Computed values

- GaAl5P2As4 (Cm), neutral As-on-P antisite, 36-atom cell: HSE06@PBE calculated largest eigenvalue gap in the neighborhood of the Fermi level 2.069 eV, calculated energy gap between occupied and unoccupied states 2.069 eV
- Mo3B2 (P4/mbm), neutral B interstitial, 30-atom cell, B-rich: PET-OMat-S (machine-learned potential) formation energy 2.47 eV
- Mg2BeCd2Te5 (R3m): PET-OMat-S (machine-learned potential) (remark: without LO-TO splitting) highest-frequency Γ mode without LO–TO splitting 450 1/cm
- YInN2 (P-3m1): r2SCAN calculated largest eigenvalue gap in the neighborhood of the Fermi level 1.231 eV, calculated energy gap between occupied and unoccupied states 1.231 eV